{"formula": "bare CoSi2(111), ending in a Si-Co-Si trilayer", "case": "surface Co atom (bonded to H and 7 Si; 0.6 Å below the adsorbate-free surface's top heavy atom) beside reacted HBr (split into Br (on Co and Si) and H (on Co)), coverage 0.91 per nm²", "xc": "r2SCAN on r2SCAN+rVV10 geometries", "remark": "other products may be lower", "ground-state Bader charge of Co [e]": -0.95, "Q_Bader of Co (final state, incl. core-hole charge) [e]": -0.70}
{"formula": "bare (0001)-oriented cobalt surface", "case": "surface Co atom (bonded to 9 Co, and to Mo of the adsorbate; 0.2 Å below the adsorbate-free surface's top heavy atom) beside the adsorbed product of the step MoOCl4 → MoOCl3* + Cl*, coverage 1.19 × 10¹⁴ cm⁻²", "xc": "r2SCAN on r2SCAN+rVV10 geometries", "remark": "the product may have lower forms", "ground-state Bader charge of Co [e]": -0.17, "Q_Bader of Co (final state, incl. core-hole charge) [e]": -0.23, "Co local magnetic moment (spin part, ground state) [μ_B]": 1.40, "spin moment on the cobalt atom in the core-hole final state [μ_B]": 0.18}